r2SCAN+rVV10 run on Ca4CdSn2 (#166) (remark: doubtful: it includes the strain energy of another functional's geometry) finished: formation energy = -0.7 eV per atom
r²SCAN run on SrLiCuO2 (#115), 2/2 superlattice finished: theoretical band gap = 2.3 eV